According to r2SCAN, diffusion of the pair of substitutional Cl and a vacancy on Ir sites along the Σ5 (310)[001] symmetric tilt grain boundary in CsCl-type IrAl (remark: not checked against measurements) has a segregation energy from the same defect in bulk IrAl (negative if bound) of -1.55 eV.